Calculated properties

La2MgS6Si in P21/c; PBE; density ρ: 4.09 g/cm3; signed distance to the hull of all other phases (positive above): 116 meV/atom; cohesion energy: 4.80 eV atom⁻¹
ordered Cs0.5K0.5ClO4 in R-3m; r2SCAN+rVV10; density ρ: 3.15 g/cm3; signed distance to the hull of all other phases (positive above): 7 meV/atom; cohesion energy: 3.07 eV atom⁻¹
Cl2LiMg2P in P-3m1; r2SCAN+rVV10; density ρ: 2.02 g/cm3; cohesion energy: 3.47 eV atom⁻¹
Cr2MnO6Tl2 in C2/c; r2SCAN+rVV10; density ρ: 6.68 g/cm3; signed distance to the hull of all other phases (positive above): -7 meV/atom; cohesion energy: 4.88 eV atom⁻¹
zinc-blende MnSe; r2SCAN+rVV10; density ρ: 4.53 g/cm3; signed distance to the hull of all other phases (positive above): 24 meV/atom; cohesion energy: 3.99 eV atom⁻¹; vs experiment: MnSe (Fm-3m): density 5.55 g/cm³ (288 K); MnSe (α, Fm-3m): cohesive energy 697.5 kJ/mol (298 K, mass spectrometry)
F8Na2U in I4/mmm; r2SCAN; density ρ: 4.58 g/cm3; signed distance to the hull of all other phases (positive above): -55 meV/atom; cohesion energy: 4.68 eV atom⁻¹
F3P2S2 in Cm; r2SCAN+D4; density ρ: 2.25 g/cm3; signed distance to the hull of all other phases (positive above): 83 meV/atom
Ag2CaLu2S5 in Cm; r2SCAN; density ρ: 5.95 g/cm3; signed distance to the hull of all other phases (positive above): 26 meV/atom; cohesion energy: 4.80 eV atom⁻¹
Li2MnOSe in P42/mmc; r2SCAN; density ρ: 4.17 g/cm3; signed distance to the hull of all other phases (positive above): 8 meV/atom; cohesion energy: 3.97 eV atom⁻¹
B10Mn3 in C2/m; PBEsol; density ρ: 4.83 g/cm3; DOS at EF: 0.25 per eV per atom
BiK3O3 in Cm, NSP calculation; r2SCAN; density ρ: 4.03 g/cm3; cohesion energy: 3.38 eV atom⁻¹
quaternary Heusler MnCoRhSn in F-43m; r2SCAN; density ρ: 9.64 g/cm3; signed distance to the hull of all other phases (positive above): -3 meV/atom; cohesion energy: 4.53 eV atom⁻¹; DOS at EF: 0.30 per eV per atom
CrB-type CoTh; r2SCAN; density ρ: 11.83 g/cm3; signed distance to the hull of all other phases (positive above): -56 meV/atom; cohesion energy: 5.50 eV atom⁻¹; DOS at EF: 0.65 per eV per atom
NaMnH3 in Pm-3m; r2SCAN; density ρ: 2.73 g/cm3; signed distance to the hull of all other phases (positive above): 34 meV/atom; cohesion energy: 2.41 eV atom⁻¹; DOS at EF: 0.24 per eV per atom
Se4TaTl3 in I-43m; r2SCAN+rVV10; density ρ: 7.55 g/cm3; signed distance to the hull of all other phases (positive above): -40 meV/atom; cohesion energy: 3.95 eV atom⁻¹
O4Rb2W in P-3m1; PBE; density ρ: 4.40 g/cm3; signed distance to the hull of all other phases (positive above): 16 meV/atom; cohesion energy: 5.40 eV atom⁻¹